Calculated properties

We ran DD-PBE0 on HSE06 geometries on Al on Hf's site next to La on Zr's site in HfZrO4 (Pc) (polar orthorhombic phase, Hf and Zr in alternate (001) planes, charge -1, spin 1/2, about C1 symmetry, nucleus: Hf with 7 O at 2.02 to 2.35 Å, 3.65 Å from the atom with the most spin) (remark: this charge is never the stable one) and found that its net spin on the atom (in its Voronoi cell) is -0.001 electrons.

When a bilayer of WSiGeN4 (N-Si-N-W-N-Ge-N from the bottom) in AbBcBbA AcCbCcA stacking (sites lettered from the bottom, anions in capitals) is calculated with r2SCAN+rVV10 (remark: not checked against measurements), the energy relative to AbBcBbA BaAcAaB stacking is 91.97 meV per unit cell, the interlayer spacing between the facing atomic planes is 3.449 Å and the electrostatic potential step (vacuum above minus below) is -996.1 mV.

When a Zn atom (bonded to 4 O; 3.03 Å from the defect) at an O vacancy (charge 0; the missing O was bonded to 2 In and 1 Zn; nearest metals In at 2.0 Å, Zn at 2.3 Å, In at 2.6 Å, Zn at 2.6 Å and In at 3.0 Å) in amorphous In-Ga-Zn oxide (In:Ga:Zn = 2:1:3) is calculated with DFT (r2SCAN) (remark: not checked against measurements; a learned potential made the glass; it may ionize in a larger cell; with the core hole its sign may differ), the initial-state Zn 1s binding-energy shift (relative to its element's mean in the defect-free film) is 0.32 eV and the initial-state Zn 1s binding-energy shift (relative to the same atom without the defect) is 0.06 eV.

We ran harmonic transition-state theory on r2SCAN+rVV10//rev-vdW-DF2 on H2(ads) → 2 H(ads) on Al/Ni-terminated NiAl(110), N(CH3)2 precoverage 4.3 nm⁻² (0.94 nm² cell) (remark: the same calculation in rev-vdW-DF2 missed its lab check on clean surfaces' barriers; the barrier may be far too high, as the path may not begin at the reactant's lowest pose) and found that its log10 of the forward rate constant in s⁻¹ (200 °C) is 10.0, its log10 of the forward rate constant in s⁻¹ (300 °C) is 10.0, its log10 of the forward rate constant in s⁻¹ (400 °C) is 10.0 and its log10 of the backward rate constant in s⁻¹ (300 °C, per site at unit coverages) is 3.9.

We ran r2SCAN ΔSCF on a B vacancy defect adjacent to substitutional C on the B site (VB–CB) in h-boron nitride (at the measured lattice, charge -2, atom: B with 4 N at 1.54 to 1.62 Å, 1.6 Å from the defect) (remark: such values missed their lab check, which had only other elements) and found that its core-level B 1s binding-energy shift (relative to the perfect crystal) is -1.81 eV, its initial-state part of the B 1s shift (relative to the perfect crystal) is -1.76 eV and its final-state (screening) part of the B 1s shift (relative to the perfect crystal) is -0.05 eV.

When polar o-ZrO2 with 6.25% of the cations replaced by Er and 1.56% of the O sites left vacant as compensation (clamped to the polar phase's (001) plane at +2% biaxial strain, in its own lowest orientation, one quasi-random Zr30Er2O63 cell) is calculated with r2SCAN+rVV10 (remark: not checked against measurements), the shortest edge of the pseudocubic cell is 5.016 Å, the middle edge of the pseudocubic cell is 5.177 Å and the longest edge of the pseudocubic cell is 5.385 Å.

When a neutral N atom on Si's site in biaxially strained H-covered Si(001)-(2×1), ε = −1.5% (2.29 nm² cell) is calculated with r2SCAN+rVV10 (remark: this method missed its lab check), the segregation energy from the ninth atomic layer to the top atomic layer, with that site's H gone to the gas as ½ H2 (negative if favourable) is -1.40 eV.

When a Si-on-N antisite defect adjacent to a Si-on-N antisite defect (SiN–SiN) in beta-trisilicon tetranitride (P63/m, hexagonal) (charge -1, spin 1/2, on the N site with 3 Si at a mean 1.73 Å and the N site with 3 Si at a mean 1.73 Å, about C1 symmetry, nucleus: Si with 4 N at 1.73 to 1.74 Å, 5.29 Å from the atom with the most spin) is calculated with hybrid DFT (HSE06) (remark: this charge is never the stable one; the isotropic part lacks core polarization), the isotropic ²⁹Si hyperfine coupling a is -32.0 MHz and the axial ²⁹Si hyperfine coupling b (A∥ = a + 2b) is -1.72 MHz.

We ran HSE06-D3(BJ)//r2SCAN+rVV10 with a CCSD(T) cluster correction on the etch step (*Si)3Si(OH) + HCl(g) → (*Si)3SiCl + H2O(g) (HCl replacing OH) on Si(111), with one OH on each top Si atom (1.15 nm² cell) (remark: r2SCAN+rVV10 missed its lab check on barriers; a higher saddle may lie on the way; the saddle covers only a later part of the step) and found that its activation barrier (from the adsorbed state) is 0.60 eV.

We ran HSE06 ΔSCF on r2SCAN geometries on a Zn atom (with a share of the trapped electrons; neighbours O at 1.93 and 1.98 Å; nearest metal Zn at 2.47 Å; 1.63 Å from the defect) at an O vacancy with one H 4.2 Å away (charge -1; as H on metal; the missing O was bonded to 1 Ga and 3 Zn; the metals nearest to the vacant site are Zn at 1.4 Å, Zn at 1.4 Å, Zn at 1.6 Å, Zn at 3.4 Å and Zn at 3.4 Å) in amorphous indium gallium zinc oxide with an atomic ratio of In:Ga:Zn = 1:3:6 (remark: not checked against measurements; a learned potential made the glass; metals trap two of the electrons, and in HSE06 such forms are almost never as stable as charge +1; without the cell's charged background, about 0.2 eV higher per unit of positive charge) and found that its core-level Zn 2p binding-energy shift (relative to its element's mean in the defect-free film) is 0.10 eV.

When an Al self-interstitial (Al_i) in aluminium nitride (AlN) (net spin 0 μB at charge +3 and 1 μB at charge +2, in a metastable form at charge +2) is calculated with HISS (remark: one charge is never the lowest (negative U); such values missed their lab check), the relaxation energy (charge +3, from the geometry of charge +2) is 1.86 eV and the relaxation energy (charge +2, from the geometry of charge +3) is 1.60 eV.

We ran HSE06-D3(BJ)//r2SCAN+rVV10 on the etch step (*Ge)GeCl3 → *GeCl + GeCl2(g) (GeCl2 leaving; once the site has reacted with 2 HCl) on (2×1)-reconstructed Ge(100) surface with each dimer atom capped by a single H (1.28 nm² cell) (remark: its k-points omit Γ, so the gap may be too wide; may include the relief of strain in an etched pit) and found that its computed gap of the thin slab with its surface states (after the step, with any gaseous product gone) is 1.87 eV, its highest occupied level of the slab (after the step, with any gaseous product gone, relative to vacuum) is -5.33 eV and its lowest unoccupied level of the slab (after the step, with any gaseous product gone, relative to vacuum) is -3.46 eV.